Simulation summary

As measured, ZrTiO4 (orthorhombic, Pbcn) has a density of 5.06 g/cm³.
Q: What does GGA-PBEsol give for ZrTiO4 (zirconium titanate) (space group Pc)?
A: The unit-cell parameter a is 4.946 Å, the b lattice parameter is 4.947 Å, the lattice parameter c is 5.332 Å, the mass density is 5.202 g/cc, the mean distance to the closest neighbouring atom is 1.913 Å and the angle between the a and c axes of the conventional cell is 96.41 deg.

Q: What does PBEsol+D3 give for B(Si) in Mg2GeSiN4 (space group P2_1) (1 out of 4)?
A: The net magnetic moment of the simulation cell (spin only) is 1 μ_B and the maximum site-projected spin moment is 0.208 μ_B.

Task: estimate the GGA-PBEsol result for MoW2Si6 (space group C222).
Answer: enthalpy of formation -0.45 eV atom⁻¹

Task: estimate the PET-OMAD-S (machine-learned potential) result for SnIn3Au2 (space group R3m).
Answer: elastic stiffness c44 12.51 GPa, Poisson's ratio νH in the Hill approximation 0.415, polycrystalline longitudinal sound velocity 2.890 km/s, shear sound speed (polycrystalline) 1.100 km/s and Debye temperature from elastic wave velocities 129.5 K

Q: What does PET-OMat-S (machine-learned potential) give for TaTiSi2 (space group Immm) (remark: without LO-TO splitting)?
A: The ω_max(Γ) is 383 cm-1.

Task: estimate the r²SCAN result for NiIrGe2 (space group Pmn2_1).
Answer: density of states within about 0.2 eV of the Fermi energy 0.172 states/eV per atom

Q: What does GGA-PBEsol give for O(N) in Zn3Ti3N (space group Fd-3m) (1 out of 4)?
A: The substitutional energy is -1.55 eV.

Q: What does SevenNet-l3i5 (machine-learned potential) give for the (11-20) surface plane of Pb2STe (space group R-3m) (d_slab = 6.5 Å)?
A: The surface energy γ is 0.43 J/m².